Q: What does r2SCAN meta-GGA give for a monoclinic CuNi(110) slab (space group #12) (thickness t = 4.7 Å)?
A: The density of states within about 0.2 eV of the Fermi level is 0.809 states/eV per atom, the spin polarisation near the Fermi level is -52.74 % and the largest spin moment on one atom is 0.751 μB.